Simulation summary

Crystal; Symmetry; Case; experiment; Functional; Computed bandgap energy [eV]
Fr4SeSnTe2; Cm; -; -; HSE06; 2.40
BiCaRb; Pnma; -; -; r²SCAN; 1.34
NaBF4; Pmn21; -; -; HSE06; 10.38
Ca5Ni2O8; Immm; -; -; r2SCAN+U; 1.52
Ag3Bi2ClO6; P-31m; -; -; r2SCAN+rVV10; 0.00
BaP2Pd; I4/mmm; no spin; -; r²SCAN; 0.00
BeP2Rb4; R-3m; -; -; HSE06; 1.68
LaLiO2; P4/mmm; -; -; r2SCAN+rVV10; 1.31
LiBaAgS2; P4/nmm; -; -; HSE06; 2.64
Fe2O6U; P-31m; -; -; r2SCAN+U; 1.97
I2NiSe3; P-1; -; -; HSE06; 1.60
Pb7S2Br10; Pm; -; Pb7S2Br10 (P63/m): optical gap = 2.0 eV (single crystal, 298 K, approximate value, reflectance); HSE06; 2.67
CoNi3N; Pm-3m; -; -; r²SCAN; 0.00
K2NiI6; P4/mnc; -; -; HSE06; 0.47
Na3SbO4; P2/c; -; -; HSE06; 4.20
F7In2Tl; Cmmm; -; -; HSE06; 5.17
P2Se6TlY; P2_1; -; -; HSEsol; 2.09
CdHf4In2; Cmmm; -; -; r²SCAN; 0.00
IrPSe; P2_13; -; -; HSE06; 2.26
orthorhombic SiAs2; Pbam; -; -; r2SCAN+rVV10; 1.17
D019 MoCo3; P63/mmc; -; -; r²SCAN; 0.00
B2Re; P6/mmm; -; -; r²SCAN; 0.00
CsHgSbSe3; P21/c; -; CsHgSbSe3 (orthorhombic): band gap = 1.65 eV; r2SCAN+rVV10; 1.45
CdCu3Mn4O12; Im-3; -; -; PBE; 0.00